{"formula": "ZrSnSe4", "sg": "P-3m1", "xc": "DFT-r2SCAN", "V/N [Å³/atom]": 27.3}